Computed values

CaHfO3 in P4mm by r2SCAN -> formation energy -3.52 eV per atom; vs observed: CaHfO3 (Pnma): formation enthalpy = -425.1 kcal/mol (298 K)
Sc2MgNbC in P4/mmm by r2SCAN -> formation energy -0.29 eV per atom
GdAg2CrO4 in P-3m1, No. 164 by r²SCAN+U -> formation energy -1.90 eV per atom
Ba3Ag2Au4 in C2/m, No. 12 by r2SCAN -> formation energy -0.66 eV per atom
Sr2SbCl in I41/amd, No. 141 by r²SCAN+rVV10 -> formation energy -1.87 eV per atom
KBiMgBr6 in P312, No. 149 by r²SCAN+rVV10 -> formation energy -1.37 eV per atom
Ba2Ag3AlGe4 in P-4m2, No. 115 by r2SCAN -> formation energy -0.34 eV per atom
AcIrBeN in P4/nmm by r2SCAN -> formation energy -1.01 eV per atom
CuZnGa3 in C2/m by r2SCAN -> formation energy 0.04 eV per atom
ordered Cs0.5Li0.5NH2SO3 in P-1, No. 2 by r2SCAN -> formation energy -1.25 eV per atom
FrNbS4 in C2/c, No. 15 by r²SCAN+rVV10 -> formation energy -1.03 eV per atom
Ba2AgRuO6 in Pmmn, No. 59 by r2SCAN -> formation energy -1.73 eV per atom
BaCa2Bi2 in P-3m1 by r²SCAN+rVV10 -> formation energy -1.13 eV per atom
La3ZnGe2 in Pnma, No. 62 by r2SCAN -> formation energy -0.79 eV per atom
Ti3CoAl3Si2 in P-62m, No. 189 by r2SCAN -> formation energy -0.56 eV per atom
Ba3Mg2Zn in P4/mmm by r2SCAN -> formation energy -0.08 eV per atom
NaMgIrO4 in Imma by r2SCAN -> formation energy -1.67 eV per atom
Rb3PdH5 in P4/mbm, No. 127 by r2SCAN -> formation energy -0.33 eV per atom
MgPt2Zn3 in P6/mmm by r2SCAN -> formation energy -0.54 eV per atom
SrGaZr2N4 in Cmcm, No. 63 by r2SCAN -> formation energy -1.37 eV per atom
K10PbHf3Mo12O48 in R-3 by r2SCAN -> formation energy -2.40 eV per atom
CuPO4 in Pnma, No. 62 by r2SCAN -> formation energy -1.57 eV per atom
NbOTe4Cl4 in P-1, No. 2 by r²SCAN+rVV10 -> formation energy -1.09 eV per atom
Hf2ZrNi9 in P4/mmm by r2SCAN -> formation energy -0.44 eV per atom